Simulation summary

m-HfO2, H–Sn defect pair (H_i–Sn_Hf), charge 0, spin 1/2, about C1 symmetry, nucleus: Hf with 7 O at 2.06 to 2.23 Å, 3.95 Å from the atom with the most spin / DD-PBE0 on HSE06 geometries (remark: this charge is never the stable one; the isotropic part lacks core polarization) / isotropic ¹⁷⁷Hf hyperfine coupling a: 7.31 MHz / axial ¹⁷⁷Hf hyperfine coupling b (A∥ = a + 2b): 0.79 MHz
the reaction cyclo[CH(SiI)CHCHCHCH]* → (Cp)* + SiI* on Si-terminated NbSi2(10-12) / harmonic transition-state theory on RPBE//rev-vdW-DF2 (remark: the barrier may be too low, as DFT didn't follow the whole path) / log10 of the forward rate constant in s⁻¹ (200 °C): 9.8 / log10 of the forward rate constant in s⁻¹ (300 °C): 10.6 / log10 of the forward rate constant in s⁻¹ (400 °C): 11.1
Pt(MeCp)Me3 adsorbed on Ge(100)-(2×1), with one H on each dimer atom, adsorbed as the whole molecule, 0.78 per square nanometre / RPBE-D3//r2SCAN+rVV10 (remark: not checked against measurements) / adsorption energy (negative if bound): -0.53 eV
α-cristobalite SiO2(101) surface with a single-silanol density of 4.9 nm⁻², bis(ethylcyclopentadienyl)ruthenium adsorbed on a full inhibitor layer of (dimethylamino)trimethylsilane (bound by SiMe3(NMe2) + H* → SiC3H9* + C2H7N; 2.5 per nm²), slab cell with a surface area of 1.63 nm² / HSE06-D3(BJ)//r2SCAN+rVV10 (remark: not checked against measurements) / molecular adsorption energy (negative if bound): -0.68 eV